Calculated properties

Ba2V3O9 (No. 4) by r2SCAN+U -> maximum local spin magnetic moment μ_spin within a sphere 0.72 Bohr magnetons, avg. spin splitting (VBM − 1 eV to VBM) 0.003 eV, mean spin splitting ⟨ΔEs⟩ of the empty bands (lowest 1 eV) 0.003 eV, energy change from the most favourable altermagnetic order to the most favourable competing order 0.0 meV per magnetic atom